With r²SCAN, we obtain for PtPd$_2$K$_2$Te$_4$ (space group C2/m, No. 12) (remark: doubtful: the cell and its end members may not have kept one structure) an energy of mixing from K2Pt3Te4 and K2Pd3Te4 in the Fmmm structure of -2.087 meV/atom.